Computed values

formula, case, functional, remark, charge state stable for all Fermi levels in the Si band gap [e]
near-interface V_O in a HfO2/SiO2/Si(110) heterostructure, "Si(110)/a-SiO2 interface 1, upper Si face, 0.8 Å inside the SiO2, site with 2 nearest-neighbor Si", TASK, one site in one model; shallow levels aren't counted, 0.00
B on Si's site near the interface of SiO2 on Si(001) (model 3), "1.5 Å deep in the a-SiO2 layer measured from interface 2, bonded to 4 O", r²SCAN, one site in one model; shallow levels aren't counted, -1